rev-vdW-DF2 predicts that a sheet of 2H-WTe2 in P63/mmc (2 layers) has an average distance from each atom to its closest neighbor of 2.742 Å, a vertical distance between the top and bottom atoms of 10.72 Å and an average spacing between adjacent layers of 7.072 Å.

DFT-PBE gives the (100) orthorhombic CuS<sub>2</sub> surface in Pnnm, orthorhombic (9.4 Å slab) an average distance from each atom to its closest neighbor of 2.154 Å, a height difference between the highest and lowest nuclei in the film of 8.692 Å and a closest atom–atom distance of 2.045 Å.

DFT-PBEsol gives the (0001) hcp Sc surface (5.1 Å slab) an average distance from each atom to its closest neighbor of 3.008 Å, a height difference between the highest and lowest nuclei in the film of 2.339 Å and a closest atom–atom distance of 3.008 Å.

DFT-PBE predicts that the (11-20) wurtzite InN surface in P6<sub>3</sub>mc, hexagonal (7.2 Å slab) has an average distance from each atom to its closest neighbor of 2.121 Å, a height difference between the highest and lowest nuclei in the film of 5.456 Å and a closest atom–atom distance of 2.084 Å.

DFT-PBEsol predicts that the (001) surface of Co2GeSi in P21 (4.5 Å film) has an average distance from each atom to its closest neighbor of 2.269 Å, a height difference between the highest and lowest nuclei in the film of 3.688 Å and a closest atom–atom distance of 2.203 Å.

DFT-PBEsol gives the (11-20) trigonal VTiZrN<sub>3</sub> surface in P3m1, trigonal (9.1 Å slab) an average distance from each atom to its closest neighbor of 2.010 Å, a height difference between the highest and lowest nuclei in the film of 7.696 Å and a closest atom–atom distance of 1.851 Å.

DFT-PBEsol gives the (100) tetragonal BiIn surface in P4/nmm, tetragonal (9.7 Å slab) an average distance from each atom to its closest neighbor of 3.097 Å, a height difference between the highest and lowest nuclei in the film of 7.186 Å and a closest atom–atom distance of 3.092 Å.

DFT-PBEsol gives the (11-20) rhombohedral SnPb<sub>4</sub>Se<sub>4</sub>Te surface in R3m, rhombohedral (6.5 Å slab) an average distance from each atom to its closest neighbor of 2.772 Å, a height difference between the highest and lowest nuclei in the film of 4.442 Å and a closest atom–atom distance of 2.554 Å.

DFT-PBE predicts that the (010) monoclinic ZrHfCo<sub>4</sub>Si<sub>4</sub> surface in C2/m, monoclinic (7.5 Å slab) has an average distance from each atom to its closest neighbor of 2.338 Å, a height difference between the highest and lowest nuclei in the film of 5.932 Å and a closest atom–atom distance of 2.204 Å.

DFT-PBE gives the (11-20) rhombohedral Al<sub>2</sub>NP surface in R3m, rhombohedral (3.5 Å slab) an average distance from each atom to its closest neighbor of 1.939 Å, a height difference between the highest and lowest nuclei in the film of 2.666 Å and a closest atom–atom distance of 1.814 Å.

DFT-PBEsol gives the (100) surface of CrFeAs in P4/nmm (8.9 Å film) (remark: doubtful) an average distance from each atom to its closest neighbor of 2.373 Å, a height difference between the highest and lowest nuclei in the film of 7.416 Å and a closest atom–atom distance of 2.355 Å.

DFT-PBE gives the (10-10) surface of L11 PtCu in R-3m (4.7 Å film) an average distance from each atom to its closest neighbor of 2.558 Å, a height difference between the highest and lowest nuclei in the film of 3.738 Å and a closest atom–atom distance of 2.504 Å.